{"compound": "InSnS2Cl", "space_group": "Pnma", "method": "the study of doping limits (r²SCAN+rVV10, against HSE06's band edges)", "p-type doping limit above the valence-band top [eV]": 1.09, "n-type doping limit below the conduction-band bottom [eV]": 1.18, "lower doping limit [eV]": 1.09}
{"compound": "monoclinic InAlO₃", "space_group": "C2/c", "method": "DFT-r2SCAN", "magnetic moment [μB per atom]": 0.00}